Simulation summary

Compound  Symmetry  Case  observed  Functional  Remark  Result
(100) HfVO4 surface  P-421m, tetragonal  t_film = 7.0 Å  -  DFT (PBEsol)  doubtful  density of states within about 0.2 eV of the Fermi energy 0.190 states/eV per atom; largest atomic spin magnetic moment 1.138 μ_B
(11-20) EuGaAl2As surface  P3m1, trigonal  t_film = 4.2 Å  -  DFT (PBEsol)  doubtful  density of states within about 0.2 eV of the Fermi energy 0.498 states/eV per atom; spin polarization near the Fermi level 78.16 %
(11-20) ordered Ta0.5Nb0.5C surface  P-6m2, hexagonal  t_film = 9.1 Å  -  DFT (PBE)  -  density of states within about 0.2 eV of the Fermi energy 0.559 states/eV per atom
Li  -  film, in (110) orientation,, approximately 10 Å thick, with Na on the outermost Li sites  -  DFT (PBEsol)  -  density of states within about 0.2 eV of the Fermi energy 0.489 states/eV per atom
CuInO2  P3m1, trigonal  -  -  DFT (PBEsol)  -  density of states within about 0.2 eV of the Fermi energy 0.426 states/eV per atom; Fermi-surface average of v_F 1.955 10⁵ m/s
ZrVS2Se2  Pm, monoclinic  -  -  PBE+D3(BJ)  -  density of states within about 0.2 eV of the Fermi energy 0.482 states/eV per atom; spin polarization near the Fermi level 73.19 %; largest atomic spin magnetic moment 1.101 μ_B
Pt2Si  P-62m  (10-10) surface, 5.6 Å film  -  r²SCAN+rVV10  -  density of states within about 0.2 eV of the Fermi energy 0.360 states/eV per atom
(001) IrS2 surface  Pa-3, cubic  t_film = 11.3 Å  -  DFT (PBE)  -  density of states within about 0.2 eV of the Fermi energy 0.362 states/eV per atom
(001) B1 ZrN surface  -  t_film = 18.2 Å  -  PW91  -  density of states within about 0.2 eV of the Fermi energy 0.308 states/eV per atom
(110) RuFe2Ni surface  P4/mmm, tetragonal  t_film = 6.3 Å  -  DFT (PBEsol)  -  density of states within about 0.2 eV of the Fermi energy 1.537 states/eV per atom; spin polarization near the Fermi level -11.68 %; largest atomic spin magnetic moment 2.619 μ_B
(100) TaW surface  Cmmm, orthorhombic  t_film = 8.0 Å  -  DFT (PBEsol)  -  density of states within about 0.2 eV of the Fermi energy 0.989 states/eV per atom
(001) Y2Al3As2 surface  C2/m, monoclinic  t_film = 14.0 Å  -  DFT-LDA  -  density of states within about 0.2 eV of the Fermi energy 0.337 states/eV per atom
(110) TiWGe2Si2 surface  F222, orthorhombic  t_film = 8.2 Å  -  rev-vdW-DF2  -  density of states within about 0.2 eV of the Fermi energy 0.595 states/eV per atom
CuScAsCl  R3m, rhombohedral  -  -  r2SCAN meta-GGA  -  density of states within about 0.2 eV of the Fermi energy 0.848 states/eV per atom; Fermi-surface average of v_F 2.649 10⁵ m/s
AlSb  R-3m, rhombohedral  freestanding sheet, layer count 2  -  PBE+D3(BJ)  -  density of states within about 0.2 eV of the Fermi energy 0.455 states/eV per atom
TaMoC2  P-6m2, hexagonal  -  -  r2SCAN meta-GGA  -  density of states within about 0.2 eV of the Fermi energy 0.498 states/eV per atom; Fermi-surface average of v_F 3.711 10⁵ m/s
NiIn2  I4/mcm  (101) surface, 10.3 Å film  -  DFT (PBEsol)  doubtful  density of states within about 0.2 eV of the Fermi energy 0.569 states/eV per atom
PtCu5  C2/m, monoclinic  -  -  AM05  -  density of states within about 0.2 eV of the Fermi energy 0.315 states/eV per atom
CuZnSe2  R3m  (11-20) surface, 7.8 Å film  -  PW91  -  density of states within about 0.2 eV of the Fermi energy 0.544 states/eV per atom
(11-20) NiCuIn surface  P3m1, trigonal  t_film = 6.3 Å  -  DFT-LDA  -  density of states within about 0.2 eV of the Fermi energy 0.526 states/eV per atom
full-Heusler MnCo2Si  -  -  ordered moment = 3.57 μB (Heusler, for Mn)  DFT (PBEsol)  -  density of states within about 0.2 eV of the Fermi energy 0.305 states/eV per atom; Fermi-surface average of v_F 5.076 10⁵ m/s; spin polarization near the Fermi level 98.38 %; largest atomic spin magnetic moment 2.830 μ_B
(001) ZrTi2N3 surface  Immm, orthorhombic  t_film = 4.6 Å  -  DFT (PBE)  -  density of states within about 0.2 eV of the Fermi energy 0.541 states/eV per atom
KIn2Ga2  I4/mmm, tetragonal  -  -  DFT-LDA  -  density of states within about 0.2 eV of the Fermi energy 0.275 states/eV per atom
C49 TiSi2  Cmcm  (001) surface, 7.1 Å film  -  DFT (PBEsol)  -  density of states within about 0.2 eV of the Fermi energy 0.456 states/eV per atom